{"formula": "aluminum nitride", "case": "W_Al, charge 0, spin 3/2, about Cs symmetry, nucleus: Al with 4 N at 1.86 to 1.90 Å, 3.31 Å from the atom with the most spin, mean of 2 alike", "xc": "HSE", "remark": "the ground state is unsure", "e²qQ/h of ²⁷Al [MHz]": 2.35, "EFG asymmetry parameter η": 0.60, "Voronoi atomic spin population ρ [electrons]": 0.013, "local s-channel spin population (PAW-sphere projection) [electrons]": 0.002, "p-orbital spin population in the atom's PAW sphere [electrons]": 0.003, "d contribution to the site's PAW-sphere spin magnetisation [electrons]": 0.003}